{"formula": "amorphous InGaZnO4 of low density (5.24 g/cm³)", "case": "O atom (neighbours Zn at 2.00 Å (which has 3 O), In at 2.19 Å (6 O), In at 2.30 Å (5 O), In at 2.41 Å (5 O); 2.95 Å from the defect) at an O vacancy (charge +1; the missing O was bonded to 1 In and 2 Zn; nearest metals Zn at 2.1 Å, Zn at 2.2 Å, In at 2.2 Å, Zn at 3.5 Å and In at 5.0 Å)", "xc": "LAK on r2SCAN geometries", "remark": "not checked against measurements; a learned potential made the glass; this form is never the stable one in HSE06", "isotropic ¹⁷O hyperfine coupling [MHz]": -119, "principal ¹⁷O hyperfine value (smallest in size) [MHz]": -107, "principal ¹⁷O hyperfine value (middle in size) [MHz]": -107, "principal ¹⁷O hyperfine value (largest in size) [MHz]": -143}